Ta2HfMoP4 in Pmm2
functional: DFT (PBEsol)
remark: doubtful
dimensionless electron–phonon coupling λ_el-ph: 0.101
mean free path of electrons at room temperature: 20.32 nm

intermetallic MoAl₂ in Cmcm, #63
functional: r2SCAN meta-GGA
remark: doubtful
dimensionless electron–phonon coupling λ_el-ph: 0.171
mean free path of electrons at room temperature: 11.35 nm

Hf₂TaNbC₄ (hafnium tantalum niobium carbide) in P2/m, #10, same cell size and shape as Ti₂TaNbC₄
functional: DFT (PBEsol)
dimensionless electron–phonon coupling λ_el-ph: 0.432
mean free path of electrons at room temperature: 9.435 nm

HfTaAl in Ima2, on the lattice of HfTaGa
functional: DFT (PBEsol)
dimensionless electron–phonon coupling λ_el-ph: 0.361
mean free path of electrons at room temperature: 4.936 nm

Lu₂ZnSb (lutetium zinc antimonide) in Amm2, #38
functional: r2SCAN meta-GGA
dimensionless electron–phonon coupling λ_el-ph: 0.335
mean free path of electrons at room temperature: 5.811 nm

intermetallic MgNi₂Al in Fm-3m, #225
functional: r2SCAN meta-GGA
remark: doubtful: two programs disagree under PBEsol
dimensionless electron–phonon coupling λ_el-ph: 0.215

Ba₂ZrNbO₆ (barium zirconium niobium oxide) in Fm-3m, #225, pressure: 6 GPa
functional: r2SCAN meta-GGA
dimensionless electron–phonon coupling λ_el-ph: 0.178
mean free path of electrons at room temperature: 15.80 nm

PdAl3 in P21/m
functional: r2SCAN meta-GGA
dimensionless electron–phonon coupling λ_el-ph: 0.391
mean free path of electrons at room temperature: 10.74 nm

intermetallic Mg₂AuAg in Fm-3m, #225, input cell with Fm-3m symmetry
functional: r2SCAN meta-GGA
dimensionless electron–phonon coupling λ_el-ph: 0.275
mean free path of electrons at room temperature: 22.07 nm

intermetallic CoNi₂RhAl₄ in Pmmm, #47
functional: r2SCAN meta-GGA
dimensionless electron–phonon coupling λ_el-ph: 0.233
mean free path of electrons at room temperature: 15.63 nm

Au2Pd2In in C2/m, on the lattice of Au2Cu2In
functional: r2SCAN meta-GGA
dimensionless electron–phonon coupling λ_el-ph: 0.183
mean free path of electrons at room temperature: 25.85 nm

intermetallic CaPdCu in Imma, #74
functional: r2SCAN meta-GGA
dimensionless electron–phonon coupling λ_el-ph: 0.141
mean free path of electrons at room temperature: 22.68 nm